[harmonic transition-state theory on RPBE//rev-vdW-DF2] dissociation of adsorbed CH3CHCH into adsorbed CH3CCH and H on Ir(100): log10 of the forward rate constant in s⁻¹ (200 °C) = 12.7, log10 of the forward rate constant in s⁻¹ (300 °C) = 12.7, log10 of the forward rate constant in s⁻¹ (400 °C) = 12.8, log10 of the backward rate constant in s⁻¹ (300 °C, per site at unit coverages) = 3.9
[rev-vdW-DF2] ZrBr adsorbed on Al-terminated D023-ZrAl3(110): net Bader charge on the adsorbate = 0.49 e, work function change on adsorption (one adsorbate per 1.47 nm²) = 0.54 eV, highest harmonic wavenumber of the adsorbate = 281 cm-1
[r2SCAN+rVV10] Q³ α-cristobalite SiO2(101) surface (4.9 SiOH nm⁻²), band of the O-H stretch of weakly hydrogen-bonded OH bonded to Si (the lower in wavenumber of 2 such; one mode per cell) at the reacting site before the step O-H* + Ir(MeCp)(chd) → O-Ir(chd)* + MeCpH (chd = 1,3-cyclohexadiene), in-plane cell area of 1.6 nm²: mean length of the stretching bonds = 0.968 Å, Cartesian force constant between the bond's two atoms (along the bond) = 47.1 eV/Å², hydrogen-bond length from H to O = 2.30 Å
[HSE06 on r2SCAN geometries] a-In-Ga-O (cation ratio In:Ga = 1:2), H atom (neighbours Ga at 1.63 Å (which has 3 O), In at 2.27 Å (5 O); nearest O at 2.63 and 2.65 Å) at an O vacancy holding one H (charge 0; as H on metal; the missing O was bonded to 3 Ga; nearest metals Ga at 1.6 Å, Ga at 1.9 Å, Ga at 2.3 Å, In at 3.3 Å and In at 3.7 Å) (remark: a learned potential made the glass; it may ionize in a larger cell; this form is never the stable one in HSE06): net s spin on the atom (in its PAW sphere) = 0.041 electrons
[DD-PBE0 on HSE06 geometries] β-Ga2O3 [No. 12], Ga-site Ca adjacent to Ga-site In, charge +1, spin 1, on the Ga site with 6 O at a mean 2.00 Å and the Ga site with 6 O at a mean 2.00 Å, about C1 symmetry, nucleus: Ga with 4 O at 1.80 to 1.90 Å, 3.88 Å from the atom with the most spin: quadrupole coupling eQVzz/h of ⁶⁹Ga = 34.8 MHz, net spin on the atom (in its Voronoi cell) = -0.005 electrons
[r²SCAN] non-crystalline In–Ga–Zn oxide with [In]:[Ga]:[Zn] = 5:1:3, In atom (bonded to 5 O; 2.83 Å from the defect) at an O vacancy (charge +2; the missing O was bonded to 1 In and 3 Zn; nearest metals Zn at 2.2 Å, In at 2.2 Å, Zn at 2.3 Å, Zn at 2.3 Å and In at 2.8 Å) (remark: not checked against measurements; a learned potential made the glass; without the cell's charged background, about 0.2 eV higher per unit of positive charge; with the core hole its sign may differ): initial-state In 1s binding-energy shift (relative to its element's mean in the defect-free film) = -0.09 eV, initial-state In 1s binding-energy shift (relative to the same atom without the defect) = 0.22 eV
[PW6B95-D3(BJ)//ωB97X-D3(BJ)] gas-phase protonolysis Al(N(CH3)2)3 + HBr → Al(N(CH3)2)2Br + HN(CH3)2: reaction enthalpy at 298 K = -81.6 kJ/mol
[RPBE ΔSCF on r2SCAN+rVV10 geometries] adsorbate-free Pt (111) facet, C atom (in CH2O; bonded to 2 H and O, and to Pt of the surface) of the adsorbed product of the step OMe* → H2C=O* + H* (earlier: OMe is adsorbed alone), θ = 0.94 nm⁻² (remark: not checked against measurements; the program warned about the relaxation's electronic state; the product may have lower forms): core-level C 1s binding-energy shift (relative to C bonded to 3 H and O in gaseous MeOH, after adding the adsorbate-free surface's work function) = -2.32 eV
[HSE06 ΔSCF on r2SCAN geometries] amorphous In-Ga-Zn oxide (In:Ga:Zn = 1:3:6), Ga atom (with a share of the trapped electrons; neighbours O at 1.86, 1.87 and 1.88 Å; nearest metal Zn at 2.58 Å; 1.71 Å from the defect) at an O vacancy with one H 2.9 Å away (charge -1; as H on metal; the missing O was bonded to 1 Ga and 3 Zn; the metals nearest to the vacant site are Zn at 1.7 Å, Ga at 1.7 Å, Zn at 1.7 Å, Zn at 2.6 Å and Zn at 2.9 Å) (remark: not checked against measurements; a learned potential made the glass; metals trap two of the electrons, and in HSE06 such forms are almost never as stable as charge +1; without the cell's charged background, about 0.2 eV higher per unit of positive charge): core-level Ga 2p binding-energy shift (relative to its element's mean in the defect-free film) = -0.71 eV
[rev-vdW-DF2] Ta(110) (clean surface), ordered monolayer of the alkyne C10H18 (R-C≡CH → RCC* + ½ H2, R = octyl) (remark: not checked against measurements; a small difference, which magnifies errors): reaction energy per added molecule (on going from 3.72 to 4.35 per nm², negative if favourable) = -4.4 eV, reaction energy per added molecule (on going from 4.35 to 5.21 per nm², negative if favourable) = -3.2 eV
[HSE06 on r2SCAN+rVV10 geometries] AlN (wurtzite), Zn content 16.7% and Ti content 16.7% of cation sites, ε = -3% (biaxial), (0001) film, Al32Zn8Ti8N48 SQS supercell, collective wurtzite-to-wurtzite inversion via the layered-hexagonal geometry: theoretical band gap (at the transition state) = 1.9 eV
[r²SCAN] sinoite (Si2N2O), vacancy on the N sublattice, charge +3, atom: Si with 2 O at 1.59 to 1.93 Å, 2 N at 1.68 to 1.70 Å and 1 Si at 2.45 Å, 2.7 Å from the defect (remark: metastable, as the same atoms form a lower defect; a lower, rearranged state exists): Bader charge of Si (ground state) = 3.10 e, change in the Bader charge of Si (from the perfect crystal) = -0.03 e
[r2SCAN molecular dynamics] (-111) surface of monoclinic ZrO2, originally clean, then F-substituted (O replaced by 2 F, 6.8 per nm²), recoil ejection of ZrF from the surface, outward-normal kick to the whole ZrF group incl. shared ligands, 4 Zr-O, 3 Zr-F and 1 F-Zr bonds to the surface, Zr 2.95 Å below the highest atom, 1.33 nm² cell, 0 K, one trajectory, 14.21 eV recoil, departing fragment = kicked atoms plus ligands that stayed on them, minus any that broke away (remark: may be off, as the trajectory didn't conserve energy well): magnetic moment within the departing fragment's atomic spheres (at 107.62 fs) = 0.00 μB, magnetic moment within the departing fragment's atomic spheres (at 136.34 fs) = 0.00 μB, magnetic moment within the departing fragment's atomic spheres (at 175.34 fs) = 0.00 μB, magnetic moment within the departing fragment's atomic spheres (at 217.34 fs) = 0.00 μB, magnetic moment within the departing fragment's atomic spheres (at 253.34 fs) = 0.00 μB
[r2SCAN ΔSCF] a-In-Zn-O (cation ratio In:Zn = 1:1), O atom (of those within 4 Å) whose 1s level changes most at interstitial H (charge -1) (remark: not checked against measurements; a learned potential made the glass; without the cell's charged background, about 0.2 eV higher per unit of positive charge; some sites may ionize in a larger cell; some sites aren't minima in HSE06; some sites include a lasting rearrangement of the glass; most sites probably have a lower form): core-level O 1s binding-energy shift (relative to its element's mean in the defect-free film, mean over the 7 sites where it's bonded to 1 In and 3 Zn) = -0.06 eV
[binary-encounter-Bethe (BEB) theory on G0W0 levels//ωB97X-D3(BJ)] gaseous SiMe3(StBu), name: (tert-butanethiolato)trimethylsilane (remark: not checked against measurements): total electron-impact ionization cross section at 10 eV = 0.311 Å², total electron-impact ionization cross section at 12 eV = 1.37 Å², total electron-impact ionization cross section at 15 eV = 4.45 Å², total electron-impact ionization cross section at 20 eV = 11.4 Å², total electron-impact ionization cross section at 30 eV = 21.1 Å², total electron-impact ionization cross section at 50 eV = 28.2 Å²
[RPBE//rev-vdW-DF2] Si3H8* on NbSi2(10-12) (Si-terminated) with 16.3 F per nm² pre-adsorbed, in-plane cell area 1.53 nm² (remark: the same calculation in rev-vdW-DF2 missed its lab check on clean surfaces; the surface itself rearranges; the layer rearranges into a lower form than its reference; it may split as it lands; the layer has a lower arrangement that the search missed; may include a further rebuilding of the surface): adsorption energy (negative if bound) = 0.47 eV
[HSE06] wurtzite GaN [P63mc], As on N's site next to F on N's site, net spin 0 μB at charge +2 and 1 μB at charge +1, in a metastable form at charge +2 (remark: one charge is never the lowest (negative U); such values missed their lab check): relaxation energy (charge +2, from the geometry of charge +1) = 1.40 eV, Huang Rhys factor (charge +2, from the geometry of charge +1) = 55, effective phonon energy (charge +2, along the +2/+1 configuration coordinate) = 24 meV, effective phonon energy (charge +1, along the +2/+1 configuration coordinate) = 26 meV, emission width at 0 K (hole capture at charge +1) = 0.46 eV
[r2SCAN+rVV10] freestanding ZrO2 membrane with (-111) faces and 6 cation layers, derived from the monoclinic P21/c polymorph, bare, 1 Y_Zr + 1 H_i per 44 Å² cell, dopants in the second cation layer (remark: this method missed its lab check): segregation energy from the film's middle (negative if favorable) = 0.018 eV per Y
[LAK on r2SCAN geometries] amorphous InGaZnO4 of low density (5.53 g/cm³), O atom (bonded to 2 In and 1 Ga; 3.67 Å from the defect) at interstitial H (charge -1; as H on metal; nearest metals Ga at 1.5 Å, Ga at 2.7 Å, Ga at 2.8 Å, Ga at 3.2 Å and Zn at 3.3 Å) (remark: such values missed their lab check; a learned potential made the glass; usually not the lowest form at this charge; includes a lasting rearrangement of the glass): quadrupole coupling C_Q of ¹⁷O = 3.64 MHz
[rev-vdW-DF2] reaction Si3H8* + Cl* → SiH3SiH2SiH2* + HCl* on Si-terminated MnP-type RhSi(011) (axes b < a < c) precovered with 7.6 Cl per nm², in-plane cell area 1.58 nm² (remark: this method missed its lab check on clean surfaces' barriers; an adsorbed state may be short-lived; the layer rearranges into a higher form than its reference, and a lower one may exist): activation barrier from the separately adsorbed reactants = 1.00 eV
[r²SCAN] non-crystalline In–Ga–Zn oxide with [In]:[Ga]:[Zn] = 1:1:2, O atom (bonded to 1 Ga and 3 Zn; 3.33 Å from the defect) at an O vacancy (charge 0; the missing O was bonded to 2 Ga and 1 Zn; nearest metals Ga at 1.5 Å, Ga at 1.7 Å, Zn at 2.0 Å, Zn at 3.5 Å and Ga at 3.6 Å) (remark: such values missed their lab check; a learned potential made the glass): quadrupole coupling C_Q of ¹⁷O = -2.86 MHz, field-gradient asymmetry η = 0.42
[r2SCAN+rVV10] H/Si(001)-(2×1), band of the twist of SiH2 bonded to two Si (one mode per cell) at the reacting site before the step H* + H* → H2(g) (with one atom from each of two neighbouring top atoms that aren't dimerised (SiH-H and GeH-H); each site atom also has an outer H), in-plane cell area of 2.4 nm² (remark: not checked against measurements): infrared intensity (per cell, field normal to the surface) = 0.0 km/mol
[PBEsol at r2SCAN's lattice] AlN, Al-site B adjacent to a vacancy on the N sublattice, charge -1, C1 symmetry, local vibrational mode: the only one, mostly of atoms other than the defect's B, in a phonon gap (remark: its lab check passed, but had no case like this): harmonic wavenumber = 585 cm-1
[transition-state theory on rev-vdW-DF2 on r2SCAN+rVV10 geometries] Nb2O5 (amorphous), one triplet O2 molecule (remark: not checked against measurements; a learned potential made the glass; the search can miss sites where the gas takes an electron or reacts; uncertain by an order of magnitude or more; a real film may be far more permeable; in some cells what the saddle joins is unconfirmed, or the top is approximate, as no saddle converged, or a lower path may be missing): log10 of the permeability in mol/(m s Pa) (dilute gas, 25 °C, median over 5 cells) = -42.9, log10 of the permeability in mol/(m s Pa) (dilute gas, 200 °C, median over 5 cells) = -32.9, log10 of the permeability in mol/(m s Pa) (dilute gas, 400 °C, median over 5 cells) = -27.7